Simulation summary

At the PBEsol level, cubic barium strontium scandium oxide Ba₂SrScO₆ (space group Fm3̄m) (at 2 GPa) shows a mean atomic volume of 16.1 A^3/atom.

According to HSE06, tetragonal intermetallic RuIn₃ (space group P4₂/mnm) ((110) in-plane biaxial strain of +3%, no out-of-plane cell relaxation) has a calculated minimum direct band gap of 0.937 eV and a mean in-plane stress σ∥ (positive = tensile) of 5.765 GPa.

According to r2SCAN, cubic molybdenum zinc oxide Mo₂ZnO₄ (space group Fd3̄m) has an a-axis length of 8.536 Å, a crystal density of 6.862 g/cm^3, an average nearest-neighbor distance of 1.948 Å, a minimum first-shell coordination distance d_min of O of 1.881 Å and a longest O–X distance (X = first-shell neighbor) of 2.115 Å.

At the PET-OMat-S (machine-learned potential) level, tetragonal uranium rhodium silicide URhSi₅ (space group P4/mmm) shows a mean atomic volume of 16.0 A^3/atom.

According to PET-OMAD-S (machine-learned potential), monoclinic ordered NbPdSi₀.₇₅Ge₀.₂₅ (space group Pm) (-3.6% uniaxial strain parallel to [010]) has a mean atomic volume of 14.9 A^3/atom.

According to r2SCAN, monoclinic ordered Ag₂GeS₂Te₀.₅Se₀.₅ (space group Cm) ((001) plane strained biaxially by -1%) has an a-axis length of 7.105 Å, a lattice constant b of 11.85 Å, a unit-cell edge length c of 6.872 Å, a crystal density of 5.236 g/cm^3, an average nearest-neighbor distance of 2.352 Å and a minimum first-shell coordination distance d_min of Ag of 2.499 Å.

At the PBEsol level, KNaBeGeBr6 (space group R3) (on the lattice of KNaBeGeCl6) shows an electron band mass of 0.68 m₀.

At the HSE06 level, rhombohedral magnesium lead mercury selenide Mg₂PbHg₄Se₇ (space group R3m) (at 2 GPa) shows a mean atomic volume of 28.7 A^3/atom.

According to r2SCAN+D3(BJ), triclinic C₆H₁₂N₂PdS₄ (space group P1̄) ((100) plane strained biaxially by -3%) has a calculated minimum direct band gap of 2.437 eV.

According to PBEsol, 3R-LaCuO₂ ((101̄0) plane strained biaxially by -1.6%) has a calculated E_gap of 2.22 eV.

At the rVV10 level, triclinic C₄H₁₂F₄O₂Se₂Sn₂ (space group P1̄) shows a mean atomic volume of 11.9 A^3/atom.

As measured, CHN (phase I (tetragonal, high-temperature), I4mm) at ambient pressure has a = 4.63, c = 4.34 Å (diffraction). At the HSE06+D3 level, tetragonal CHN (space group I4mm) (at 2 GPa) shows an a-axis length of 4.043 Å, a unit-cell edge length c of 4.189 Å, a crystal density of 1.310 g/cm^3, an average nearest-neighbor distance of 1.105 Å, a minimum first-shell coordination distance d_min of H of 1.083 Å and a longest H–X distance (X = first-shell neighbor) of 1.083 Å.

According to r2SCAN, tetragonal intermetallic Ir₅CuAl₄ (space group P4/mmm) has a formation energy from the elements of -0.85 eV/atom.

According to SCAN0, tetragonal Li₂BaAsP (space group I4mm) has a calculated E_gap of 1.75 eV.

According to PET-MAD-S 1.6+D3(BJ) (machine-learned potential), monoclinic C₇Cl₅N (space group Pc) has a mean atomic volume of 18.4 A^3/atom.

At the PET-OMat-S (machine-learned potential) level, tetragonal intermetallic CrFePt₆ (space group P4/mmm) shows a bulk modulus B0 of 176 GPa.

At the PET-MAD-S 1.6 (machine-learned potential) level, cubic intermetallic ZrTl₆ (space group Fm3̄m) shows a minimum optical phonon frequency ω_min at the Γ point (imaginary modes negative) of 20.14 cm^-1.

At the PBEsol+DMFT level, tetragonal intermetallic MnFe₄Co₂Pd (space group I4/mmm) shows a largest persistent d-electron local moment in the paramagnet of 2.882 μ_B and a maximum instantaneous local moment of a d shell of 3.248 μ_B.

According to PET-OMat-S (machine-learned potential), C4H14Br2CoN2O6 (space group P21/c) has a bulk modulus B0 of 17 GPa.

According to PET-OMAD-S (machine-learned potential), monoclinic Ge₃Si₂C (space group Cm) (at 12 GPa) has a mean atomic volume of 15.8 A^3/atom.

According to rMS-RPBEl, cubic In (space group Pm3̄n) has a mean density of states in a window of roughly ±0.2 eV centred on EF of 0.512 states/eV per atom.

According to rVV10, TiFe4Ir (space group F-43m) has a mean atomic volume of 12.6 A^3/atom.

At the HSE06+D3(BJ) level, rhombohedral C₄Cl₃CoO₄Ge (space group R3) (at 1.5 GPa) shows a calculated E_gap of 4.60 eV.

At the MACE-MPA-0 (machine-learned potential) level, monoclinic ordered Na₀.₅Li₀.₅RuSe₃ (space group C2) shows a bulk modulus B0 of 34 GPa.